Simulation summary

ordered Mg0.5Cd0.5Se in P3m1 was studied in r²SCAN+rVV10, where its elastic constant C11 equals 73.3 GPa, its elastic constant C12 equals 44.8 GPa, its elastic constant C13 equals 37.8 GPa, its elastic constant C33 equals 80.9 GPa, its elastic constant C44 equals 13.4 GPa and its elastic constant C14 equals 0.1 GPa.